Calculated properties

[DFT-HSE06] trigonal holmium trihydride, electron transport: 900 K Seebeck coefficient when doped to 1e+18 carriers per cubic centimeter = 8 μV/K, 900 K Seebeck coefficient when doped to 1e+19 carriers per cubic centimeter = -106 μV/K, 900 K Seebeck coefficient when doped to 1e+20 carriers per cubic centimeter = -141 μV/K
[HSE06 + SOC] Ba3Hf2Se7 in I4/mmm, electrons: 900 K Seebeck coefficient when doped to 1e+18 carriers per cubic centimeter = -510 μV/K, 900 K Seebeck coefficient when doped to 1e+19 carriers per cubic centimeter = -337 μV/K, 900 K Seebeck coefficient when doped to 1e+20 carriers per cubic centimeter = -150 μV/K
[r2SCAN + SOC] Rb₂PdI₂Br₄ in I4/mmm, mobile holes (h⁺) (remark: The undoped crystal's own electrons and holes change the coefficient by 10 μV/K or more up to 10¹⁸ per cm³ at 300 K, up to 10¹⁹ at 600 K and up to 10²⁰ at 900 K, and the second set's often at heavier doping and lower temperature too. Those values, of which some even have their sign reversed, hang on the gap, and on giving electrons and holes the same relaxation time. r2SCAN usually makes a gap too narrow. HSE06 gives these bands a gap of 0.85 eV): 900 K Seebeck coefficient when doped to 1e+18 carriers per cubic centimeter = -244 μV/K, 900 K Seebeck coefficient when doped to 1e+19 carriers per cubic centimeter = -213 μV/K, 900 K Seebeck coefficient when doped to 1e+20 carriers per cubic centimeter = 163 μV/K, 900 K Seebeck coefficient when doped to 1e+21 carriers per cubic centimeter = 136 μV/K
[HSE06 + SOC] CaMg2(SO4)3 in P63/m, holes (remark: The holes are so heavy that they may hop rather than move in bands, which the calculation assumes): 900 K Seebeck coefficient when doped to 1e+18 carriers per cubic centimeter = 901 μV/K, 900 K Seebeck coefficient when doped to 1e+19 carriers per cubic centimeter = 703 μV/K, 900 K Seebeck coefficient when doped to 1e+20 carriers per cubic centimeter = 505 μV/K, 900 K Seebeck coefficient when doped to 1e+21 carriers per cubic centimeter = 307 μV/K
[r2SCAN + SOC] α-ZnP2 in P43212, holes: 900 K Seebeck coefficient when doped to 1e+18 carriers per cubic centimeter = 724 μV/K, 900 K Seebeck coefficient when doped to 1e+19 carriers per cubic centimeter = 526 μV/K, 900 K Seebeck coefficient when doped to 1e+20 carriers per cubic centimeter = 329 μV/K, 900 K Seebeck coefficient when doped to 1e+21 carriers per cubic centimeter = 143 μV/K
[HSE06 + SOC] Sr₂OTe in P4/nmm, electron transport: 900 K Seebeck coefficient when doped to 1e+18 carriers per cubic centimeter = -525 μV/K, 900 K Seebeck coefficient when doped to 1e+19 carriers per cubic centimeter = -329 μV/K, 900 K Seebeck coefficient when doped to 1e+20 carriers per cubic centimeter = -148 μV/K
[r2SCAN + SOC] Zr₂O(AsO₄)₂ in C2/m, electron transport: 900 K Seebeck coefficient when doped to 1e+18 carriers per cubic centimeter = -852 μV/K, 900 K Seebeck coefficient when doped to 1e+19 carriers per cubic centimeter = -654 μV/K, 900 K Seebeck coefficient when doped to 1e+20 carriers per cubic centimeter = -456 μV/K, 900 K Seebeck coefficient when doped to 1e+21 carriers per cubic centimeter = -257 μV/K
[r2SCAN + SOC] Ag₅(AsO₄)F₂ in Amm2, electron transport (remark: The undoped crystal's own electrons and holes change the coefficient by 10 μV/K or more up to 10¹⁹ per cm³ at 300 K, up to 10¹⁹ at 600 K and up to 10²⁰ at 900 K, and the second set's often at heavier doping and lower temperature too. Those values hang on the gap, and on giving electrons and holes the same relaxation time. r2SCAN usually makes a gap too narrow. HSE06 gives these bands a gap of 1.15 eV): 900 K Seebeck coefficient when doped to 1e+18 carriers per cubic centimeter = -74 μV/K, 900 K Seebeck coefficient when doped to 1e+19 carriers per cubic centimeter = -78 μV/K, 900 K Seebeck coefficient when doped to 1e+20 carriers per cubic centimeter = -97 μV/K